Within r2SCAN+rVV10, the reaction O-H* + O-MoOCl3* → (O)2MoOCl2* + HCl (later ligand exchange; following O-H* + MoOCl4 → O-MoOCl3* + HCl; the grafted Mo is bonded to one O and one OH of the surface) on amorphous SiO2 with 4.1 OH per nm² (1.45 nm² cell) (remark: one patch of a glass that a learned potential made) is found to have a TS distance between the H and Cl atoms that become bonded of 1.68 Å, a R(O-H) in the transition-state geometry, bond broken of 1.11 Å, a R(Mo-Cl) in the transition-state geometry, bond broken of 3.35 Å and a lower bound on the imaginary vibrational wavenumber of the transition state of 53 1/cm.